Formula & Space group & System & Functional & Largest atomic spin magnetic moment [μB] \\
\hline
Sb2FeGaO6 & R3 & -3% biaxial strain in the (0001) plane & DFT-r2SCAN & 4.061 \\